Calculated properties

- trigonal Co2Pt7 (space group P-31m): SevenNet-0 (machine-learned potential) G_H 46.78 GPa, E_Hill 129.8 GPa, elastic constant C11 281.6 GPa, elastic constant C12 163.8 GPa, elastic constant C13 138.4 GPa, elastic constant C33 283.6 GPa
- orthorhombic Sn3GeSi2 (space group C2221): GFN1-xTB (tight binding) G_H 20.45 GPa, E_Hill 54.89 GPa, highest phonon frequency at q = 0 for the cell used in the calculation 347.0 1/cm, E − E(I-4m2 ordering) -11.44 meV atom⁻¹, ν (Hill average) 0.342, empirically predicted hardness H_V 3.087 GPa
- Ga7N3As4 (space group R3m): MACE-MPA-0 (machine-learned potential) G_H 31.25 GPa, E_Hill 82.90 GPa, elastic constant C11 112.5 GPa, elastic constant C12 55.24 GPa, elastic constant C13 57.01 GPa, elastic constant C33 164.3 GPa
- monoclinic ordered In0.5Al0.5Cl3 (space group C2): PET-MAD-S 1.6+D3(BJ) (machine-learned potential) G_H 11.63 GPa, E_Hill 29.31 GPa, ν (Hill average) 0.260
- cubic TiRh3B (space group Pm-3m): r2SCAN G_H 104.2 GPa, E_Hill 272.7 GPa, elastic constant C11 441.4 GPa, elastic constant C12 134.9 GPa, elastic constant C44 80.13 GPa, ν (Hill average) 0.308
- orthorhombic Mo2VReS8 (space group Imm2): r²SCAN+D3(BJ) G_H 41.28 GPa, E_Hill 100.5 GPa, ν (Hill average) 0.217
- tetragonal MgBeZn2Se4 (space group I-42m): MACE-MPA-0 (machine-learned potential) G_H 27.08 GPa, E_Hill 70.35 GPa, elastic constant C11 85.50 GPa, elastic constant C12 46.70 GPa, elastic constant C13 46.85 GPa, elastic constant C33 74.17 GPa
- rhombohedral PdFeO2 (space group R-3m): PET-OMat-S (machine-learned potential) G_H 64.47 GPa, E_Hill 168.7 GPa, elastic constant C11 210.5 GPa, elastic constant C12 81.42 GPa, elastic constant C13 88.82 GPa, elastic constant C33 460.3 GPa
- Ga3BiTe2 (space group I4/mmm): MACE-MPA-0 (machine-learned potential) G_H 18.30 GPa, E_Hill 47.97 GPa, elastic constant C11 63.03 GPa, elastic constant C12 40.82 GPa, elastic constant C13 18.55 GPa, elastic constant C33 99.28 GPa
- AgGaSeSO8 (space group C2/m), C2/m order with 100% unlike pairs: MACE-MPA-0+D3(BJ) (machine-learned potential) G_H 18.86 GPa, E_Hill 48.96 GPa, highest phonon frequency at q = 0 for the cell used in the calculation 1185 1/cm, E − E(Cm ordering) -1.128 meV atom⁻¹, ν (Hill average) 0.298, longitudinal sound velocity v_l (polycrystalline) 3.906 km s⁻¹
- rhombohedral SrPdBi2O6 (space group R3): MACE-MPA-0 (machine-learned potential) (remark: doubtful: the cell is unstable against strain in DFT) G_H 17.27 GPa, E_Hill 48.79 GPa, elastic constant C11 130.9 GPa, elastic constant C12 111.5 GPa, elastic constant C13 69.96 GPa, elastic constant C33 100.6 GPa
- rhombohedral Pd3AuSn2Sb6 (space group R-3): MACE-MPA-0 (machine-learned potential) G_H 18.51 GPa, E_Hill 51.18 GPa, elastic constant C11 93.88 GPa, elastic constant C12 58.94 GPa, elastic constant C13 61.51 GPa, elastic constant C33 104.7 GPa